Simulation summary

tantalum molybdenum nitride TaMoN in P4/nmm, r2SCAN structure by r2SCAN with spin–orbit coupling (remark: the lattice has imaginary phonons at 295 K in one or more functionals) -> average Fermi velocity 8.11 ×10⁵ m/s
Si(100) 2×1 with both atoms of every dimer bearing one F, etch step F(g) → F (on its neighbour Si), with the surface's Si-Si parted (the first reaction of F• near the Si-Si back bond of (*Si)2(*SiF)SiF), 1.18 nm² cell by r2SCAN+rVV10 -> ZPE correction to the reaction energy (separated reactants → product) 0.05 eV
tetragonal P42/nmc Hf0.5Zr0.5O2 with Be substituting 9.38% of the cation sites and charge-compensating vacancies on 4.69% of the O sites, stress-free, one quasi-random Zr15Hf14Be3O61 cell by HSE (remark: the same calculation in r2SCAN+rVV10 missed its lab check; the tetragonal cell is distorted, and is tetragonal only on average) -> mean static dielectric constant at fixed strain 32.0, lowest principal low-frequency permittivity at constant strain, electronic plus ionic 23.8, middle principal static relative permittivity at fixed strain 31.4, largest principal static ε_r at constant strain 40.8
cleavage of hydrogen from surface-bound CH3CHCH, with CH2CHCH and H both staying adsorbed, on C54-TiSi2(111) terminated by silicon by r2SCAN+rVV10//rev-vdW-DF2 (remark: the same calculation in rev-vdW-DF2 missed its lab check) -> activation barrier relative to the adsorbed reactant 1.33 eV